Calculated properties

Q: What does r²SCAN give for cadmium cyanamide (CdCN₂) in R3̄m?
A: The bulk modulus B is 99 GPa.

Q: What does rev-vdW-DF2 give for Hf₂SSe₃ in P3m1?
A: The bulk modulus B is 36 GPa.

Q: What does PBEsol give for FePt2Cd in P4/mmm?
A: The bulk modulus B is 193 GPa.

Q: What does MACE-MPA-0+D3(BJ) (machine-learned potential) give for antimony selenobromide (SbSeBr) in P6₃mc (in the SbSeCl lattice)?
A: The bulk modulus B is 25 GPa.